Task: estimate the HSE06 with spin-orbit coupling result for KSi2P3 (C2/c) (geometry: r2SCAN).
Answer: theoretical band gap 1.7 eV